Computed values

crystal, space group, system, theory, mean distance from C to 2 O neighbours (for the defect's C) [Å]
hafnia, "Pca21, No. 29", "O-site C neighboring Hf-site Sr, charge +1, at a 3-fold site of O, C1 symmetry", RPBE at r2SCAN's lattice, 1.407